amorphous SiBCN with 8% H (modelled as Si28B24N54C8H10), reaction Si-N + H2 → Si-H + H-N of one molecule with one Si-N bond, at one 1.86 Å bond picked for a low transition state, with the attacked Si bonded to 3 N and 1 C, and the leaving N to 3 Si at angles of 107° and 119° to the bond | r2SCAN+rVV10 (remark: this method missed its lab check on reaction energies; the glass is a bond-switching model; this glass's gap and easiest reactions may be those of defects) | Gibbs free energy of reaction at 25 °C with each gas at 1 bar: -0.12 eV | Gibbs free energy of reaction at 400 °C with each gas at 1 bar: 0.37 eV | Gibbs free energy of reaction at 900 °C with each gas at 1 bar: 1.04 eV
glassy SiO₂, reaction Si-O + HF → Si-F + H-O of one molecule with one Si-O bond, one scissile bond of 1.62 Å selected for a low-lying transition state, with 4 O around the target Si and 2 Si around the leaving O, whose other bond is at 128° to it | r2SCAN+rVV10 (remark: this method missed its lab check on reaction energies; a learned potential made the glass) | Gibbs free energy of reaction at 25 °C with each gas at 1 bar: 0.18 eV | Gibbs free energy of reaction at 400 °C with each gas at 1 bar: 0.74 eV | Gibbs free energy of reaction at 900 °C with each gas at 1 bar: 1.45 eV